{"formula": "Ge4SSe2Te", "sg": "Pm", "case": "+2% biaxial strain in the (001) plane, other dimensions held", "xc": "rev-vdW-DF2", "mean nearest-neighbour distance [Å]": 2.562, "smallest first-neighbour distance of sulfur [Å]": 2.419, "longest S–neighbour distance in the first coordination sphere [Å]": 2.544}
{"formula": "MoW2", "sg": "Fmmm, No. 69", "case": "on the lattice of TaW2", "xc": "DFT-PBEsol", "mean nearest-neighbour distance [Å]": 2.755, "avg. NN distance at the Mo site (8 neighbors) [Å]": 2.762}
{"formula": "Ba2YCu3O8", "sg": "P4/mmm, No. 123", "case": "+2% biaxial strain in the (001) plane, other dimensions held", "xc": "DFT-r2SCAN", "mean nearest-neighbour distance [Å]": 2.133, "smallest first-neighbour distance of barium [Å]": 2.767, "longest Ba–neighbour distance in the first coordination sphere [Å]": 2.803}
{"formula": "BaPbHf2O6", "sg": "P4/mmm, No. 123", "case": "-4.5% biaxial strain in the (001) plane, other dimensions held", "xc": "DFT-PBEsol", "mean nearest-neighbour distance [Å]": 2.155, "smallest first-neighbour distance of hafnium [Å]": 1.973, "longest Hf–neighbour distance in the first coordination sphere [Å]": 2.085}
{"formula": "NbZr3Se8", "sg": "Pmm2, No. 25", "case": "on the lattice of NbMo3Se8", "xc": "r2SCAN+D3(BJ)", "mean nearest-neighbour distance [Å]": 2.597, "avg. NN distance at the Zr site (6 neighbors) [Å]": 2.620}
{"formula": "HZO", "sg": "C2/m, No. 12", "case": "+1% biaxial strain in the (010) plane, other dimensions held", "xc": "DFT-PBE", "mean nearest-neighbour distance [Å]": 2.217, "smallest first-neighbour distance of hafnium [Å]": 2.215, "longest Hf–neighbour distance in the first coordination sphere [Å]": 2.230}
{"formula": "WNb", "sg": "Pm-3m, No. 221", "case": "on the lattice of WMo", "xc": "DFT-PBEsol", "mean nearest-neighbour distance [Å]": 2.720, "avg. NN distance at the Nb site (8 neighbors) [Å]": 2.720}
{"formula": "Sc5In2N7", "sg": "C2/m, No. 12", "case": "-2.25% biaxial strain in the (001) plane, other dimensions held", "xc": "DFT-r2SCAN", "mean nearest-neighbour distance [Å]": 2.212, "smallest first-neighbour distance of nitrogen [Å]": 2.199, "longest N–neighbour distance in the first coordination sphere [Å]": 2.309}
{"formula": "MgCd3S4", "sg": "Amm2, No. 38", "case": "-4.5% uniaxial strain along [001], other dimensions held", "xc": "DFT-PBE", "mean nearest-neighbour distance [Å]": 2.477, "smallest first-neighbour distance of magnesium [Å]": 2.438, "longest Mg–neighbour distance in the first coordination sphere [Å]": 2.449}
{"formula": "In2Ga3P5", "sg": "R3m", "case": "on the lattice of In2Ga3As5", "xc": "DFT-PBE", "mean nearest-neighbour distance [Å]": 2.517, "avg. NN distance at the P site (4 neighbors) [Å]": 2.570}
{"formula": "GeSe", "case": "sheet, +3% biaxial strain in its plane", "xc": "DFT-PBEsol", "mean nearest-neighbour distance [Å]": 2.497, "geometric thickness (center to center of the outermost atoms) [Å]": 2.571, "smallest first-neighbour distance of selenium [Å]": 2.497, "longest Se–neighbour distance in the first coordination sphere [Å]": 2.681}
{"formula": "WMoSe2Te2", "sg": "P-6m2, No. 187", "case": "+2% uniaxial strain along [11-20], other dimensions held", "xc": "rev-vdW-DF2", "mean nearest-neighbour distance [Å]": 2.639, "smallest first-neighbour distance of tellurium [Å]": 2.710, "longest Te–neighbour distance in the first coordination sphere [Å]": 2.720}
{"formula": "Ni4SiGe3", "sg": "Pm, No. 6", "case": "+2% biaxial strain in the (001) plane, other dimensions held", "xc": "DFT-PBE", "mean nearest-neighbour distance [Å]": 2.361, "smallest first-neighbour distance of germanium [Å]": 2.370, "longest Ge–neighbour distance in the first coordination sphere [Å]": 2.918}
{"formula": "SbTe4", "sg": "P4/mcc, No. 124", "case": "on the lattice of NbTe4", "xc": "DFT-PBE", "mean nearest-neighbour distance [Å]": 2.915, "avg. NN distance at the Sb site (8 neighbors) [Å]": 3.231}
{"formula": "YIn2Cu3O6", "sg": "C2/m", "case": "+2.4% uniaxial strain along [001], other dimensions held", "xc": "DFT-PBEsol", "mean nearest-neighbour distance [Å]": 1.941, "smallest first-neighbour distance of indium [Å]": 2.211, "longest In–neighbour distance in the first coordination sphere [Å]": 2.214}
{"formula": "ZrNbO4", "sg": "P2_1/m, No. 11", "case": "on the lattice of ZrTiO4", "xc": "DFT-PBEsol", "mean nearest-neighbour distance [Å]": 1.969, "avg. NN distance at the Nb site (5 neighbors) [Å]": 1.999}